First-principles data

Crystal & Symmetry & System & Functional & Remark & Result \\
\hline
zinc-blende SiC & - & vanadium atom occupying a silicon lattice site, lowest formation energy configuration for each q & DD-r2SCAN & not checked against measurements & relaxation volume for q = -1, EF at the VBM 6.4 Å³; relaxation volume in charge state -1 with the Fermi level at the conduction band minimum 6.7 Å³; sensitivity of the defect formation energy to biaxial tensile strain in the (001) plane, charge state -1, electron chemical potential at the VBM -127 meV/%; linear coefficient of E_f(ε) for uniaxial stress in the [110] direction, ε > 0 in tension, charge state -1, εF at the VBM -67 meV/% \\
zinc-blende GaSb & - & Ga_Sb–Ga_Sb, lowest formation energy configuration for each q & DD-r2SCAN & the pair may not be bound; not checked against measurements & relaxation volume for q = -3, EF at the VBM -15.7 Å³; relaxation volume in charge state -3 with the Fermi level at the conduction band minimum -85.5 Å³; lowest (most negative or least positive) strain derivative of the formation energy among defect orientations, (001) biaxial tension, charge state -3, Fermi level at the valence band maximum 45 meV/%; max. slope of formation energy vs. (001) biaxial tensile strain across orientational variants of the defect, q = -3, EF = VBM 95 meV/%; lowest slope of formation energy vs. tensile strain among defect orientations, uniaxial stress along [110], charge -3, Fermi level at the valence band maximum 13 meV/%; formation energy change per unit tensile strain under [110] uniaxial stress, highest value over orientations, q = -3, EF at the valence band maximum 80 meV/% \\
cubic Sc2O3 & - & F_O–F_O, lowest formation energy configuration for each q & r2SCAN & not checked against measurements & relaxation volume for q = -1, EF at the VBM 7.5 Å³; relaxation volume in charge state -1 with the Fermi level at the conduction band minimum 6.1 Å³ \\
rutile GeO2 & P42/mnm & Nb on Ge's site, in its lowest form at each charge & r2SCAN & not checked against measurements & relaxation volume for q = +1, EF at the VBM 7.5 Å³; relaxation volume in charge state +1 with the Fermi level at the conduction band minimum 15.7 Å³; sensitivity of the defect formation energy to biaxial tensile strain in the (001) plane, charge state +1, electron chemical potential at the VBM -121 meV/%; linear coefficient of E_f(ε) for uniaxial stress in the [100] direction, ε > 0 in tension, charge state +1, εF at the VBM -32 meV/% \\
zinc-blende InP & F-43m, #216 & Be_In–Si_In, lowest formation energy configuration for each q & DD-r2SCAN & - & relaxation volume in charge state 0 -40.6 Å³; lowest (most negative or least positive) strain derivative of the formation energy among defect orientations, (001) biaxial tension, q = 0 161 meV/%; upper bound over defect orientations of the formation energy change per unit tensile biaxial strain in the (001) plane, defect charge 0 170 meV/%; lowest slope of formation energy vs. tensile strain among defect orientations, uniaxial stress along [110], charge 0 78 meV/%; strain sensitivity of the defect formation energy under [110] uniaxial tensile stress, signed maximum over orientations (q = 0) 84 meV/% \\
diamond cubic Si & - & Te_Si–Zn_Si, lowest formation energy configuration for each q & r2SCAN & - & relaxation volume in charge state 0 13.7 Å³; strain derivative of the formation energy in charge state 0 under tensile biaxial strain in the (001) plane -105 meV/%; lowest slope of formation energy vs. tensile strain among defect orientations, uniaxial stress along [110], charge 0 -54 meV/%; strain sensitivity of the defect formation energy under [110] uniaxial tensile stress, signed maximum over orientations (q = 0) -44 meV/% \\
alpha-Al2O3 & R-3c & Y on Al's site next to Y on Al's site, in its lowest form at each charge & DD-r2SCAN & not checked against measurements & relaxation volume for q = +1, EF at the VBM 25.4 Å³; relaxation volume in charge state +1 with the Fermi level at the conduction band minimum 33.4 Å³ \\
wurtzite GaN & P63mc & Cd on Ga's site next to Sn on Ga's site, in its lowest form at each charge & DD-r2SCAN & not checked against measurements & relaxation volume for q = +1, EF at the VBM 15.4 Å³; relaxation volume in charge state +1 with the Fermi level at the conduction band minimum 21.5 Å³; sensitivity of the defect formation energy to biaxial tensile strain in the (001) plane, charge state +1, electron chemical potential at the VBM -395 meV/%; lowest slope of formation energy vs. tensile strain among defect orientations, uniaxial stress along [100], charge +1, Fermi level at the valence band maximum -137 meV/%; formation energy change per unit tensile strain under [100] uniaxial stress, highest value over orientations, q = +1, EF at the valence band maximum -131 meV/% \\
polar orthorhombic HfO2 & Pca2_1, #29 & Sr_Hf–Ti_Hf, lowest formation energy configuration for each q & DD-r2SCAN & not checked against measurements & relaxation volume for q = -2, EF at the VBM 11.2 Å³; relaxation volume in charge state -2 with the Fermi level at the conduction band minimum 7.6 Å³; sensitivity of the defect formation energy to biaxial tensile strain in the (001) plane, charge state -2, electron chemical potential at the VBM -210 meV/%; linear coefficient of E_f(ε) for uniaxial stress in the [100] direction, ε > 0 in tension, charge state -2, εF at the VBM -37 meV/% \\
hafnon (HfSiO4) & - & Ti_Hf–V_Si, lowest formation energy configuration for each q & DD-r2SCAN & not checked against measurements & relaxation volume for q = -3, EF at the VBM 6.2 Å³; relaxation volume in charge state -3 with the Fermi level at the conduction band minimum -5.5 Å³ \\
w-AlN & - & S_N–Sc_Al, lowest formation energy configuration for each q & r2SCAN & not checked against measurements & relaxation volume for q = +1, EF at the VBM 18.9 Å³; relaxation volume in charge state +1 with the Fermi level at the conduction band minimum 25.7 Å³; sensitivity of the defect formation energy to biaxial tensile strain in the (001) plane, charge state +1, electron chemical potential at the VBM -375 meV/%; linear coefficient of E_f(ε) for uniaxial stress in the [100] direction, ε > 0 in tension, charge state +1, εF at the VBM -134 meV/% \\
cubic Y2O3 & Ia-3, #206 & Al_Y–Zr_Y, lowest formation energy configuration for each q & HSE06 & not checked against measurements & relaxation volume for q = +1, EF at the VBM -15.4 Å³; relaxation volume in charge state +1 with the Fermi level at the conduction band minimum -10.8 Å³; lowest (most negative or least positive) strain derivative of the formation energy among defect orientations, (001) biaxial tension, charge state +1, Fermi level at the valence band maximum 128 meV/%; max. slope of formation energy vs. (001) biaxial tensile strain across orientational variants of the defect, q = +1, EF = VBM 163 meV/%; lowest slope of formation energy vs. tensile strain among defect orientations, uniaxial stress along [110], charge +1, Fermi level at the valence band maximum -20 meV/%; formation energy change per unit tensile strain under [110] uniaxial stress, highest value over orientations, q = +1, EF at the valence band maximum 123 meV/% \\
HfZrO4 & Pc & Mg on Hf's site next to a vacancy of O, an ordered alloy, in its lowest form at each charge & HSE06 & not checked against measurements & relaxation volume for q = -1, EF at the VBM 0.5 Å³; relaxation volume in charge state -1 with the Fermi level at the conduction band minimum -1.3 Å³ \\